Calculated properties

r²SCAN run on (001) CaNiGa6 surface (P4/mmm), terminated by a half-occupied layer of Ca over Ga finished: vertical relaxation of surface calcium (negative towards the centre of the slab) = -0.38 Å
r²SCAN run on (211) C16 Zr2Ni surface, terminated by Ni over Zr finished: vertical relaxation of surface nickel (negative towards the centre of the slab) = -0.17 Å